Computed values

| formula | space group | case | theory | remark | result |
|---|---|---|---|---|---|
| Fe3Si | Fm-3m | Na substituting for Fe (next to 4 Fe and 4 Si), 1 in 24 | r2SCAN-L | - | density of states N(E) averaged over approximately EF ± 0.4 eV 0.761 states/eV per atom; spin polarization near the Fermi level -27.52 %; net spin magnetization integrated over the cell 46.6 μ_B; max. atomic spin moment ms 2.560 μ_B |
| Rb2ZrBr6 | - | (111)-oriented film, ≈12-Å-thick layer with the outermost Rb substituted by K, indices in the ordered crystal's lattice basis | vdW-DF3-opt1 | - | VBM depth below vacuum 6.55 eV |
| monoclinic Zn4SnGeO8 | C2/m, No. 12 | neutral vacancy on the Zn sublattice (6-fold site), 28-atom simulation cell | PBEsol | doubtful: the moment doesn't fit the electron count, so bands are partly filled on this k-mesh | net spin magnetization integrated over the cell 1.844 μ_B; max. atomic spin moment ms 0.336 μ_B |
| orthorhombic In4Al2P5As | Pmm2, No. 25 | Ga substitutional on Al (site 1 of 2), 1 out of 4 | HSE06 | doubtful | theoretical widest band gap in the vicinity of the Fermi level 1.635 eV |